Calculated properties

unsaturated bond on a Si atom bonded to three other Si atoms, close to the interface of HfSiO₄ on Si(001), 0.6 Å into the Si from interface 1, the upper (001) face of Si against HfSiO4, total charge 0, reaction: Si-H → H in one of that atom's back bonds by r2SCAN + transition-state theory with a kT/h prefactor (remark: one path at one site in one model; the same calculation in HSE06 missed its lab check) -> log10 of the ZPE-corrected forward rate constant in s⁻¹ at 125 °C -7.8, log10 of the ZPE-corrected forward rate constant in s⁻¹ at 400 °C 0.9
an O vacancy near the interface of SiO2 on Si(001) (model 3), 0.9 Å into the Si from interface 1, total charge +1, reaction: Si-H-Si → Si-Si + H on a nearby anion by HSE06 + transition-state theory with a kT/h prefactor (remark: one path at one site in one model; not checked against measurements) -> log10 of the ZPE-corrected forward rate constant in s⁻¹ at 125 °C -9.2, log10 of the ZPE-corrected forward rate constant in s⁻¹ at 400 °C 0.1, log10 of the ZPE-corrected reverse rate constant in s⁻¹ at 125 °C 1.8, log10 of the ZPE-corrected reverse rate constant in s⁻¹ at 400 °C 6.5
O vacancy near the interface of SiO₂ on the (0001) and (000-1) faces of 4H-SiC, 5.6 Å into the amorphous SiO2 from interface 2, the C face, (000-1), of 4H-SiC against SiO2, total charge 0, reaction: Si-Si + H2O → Si-OH + H-Si by HISS + transition-state theory with a kT/h prefactor (remark: one path at one site in one model; an end point may not be fully relaxed; not checked against measurements) -> log10 of the ZPE-corrected forward rate constant in s⁻¹ at 125 °C -9.9, log10 of the ZPE-corrected forward rate constant in s⁻¹ at 400 °C -0.3, log10 of the ZPE-corrected reverse rate constant in s⁻¹ at 125 °C -27.8, log10 of the ZPE-corrected reverse rate constant in s⁻¹ at 400 °C -10.9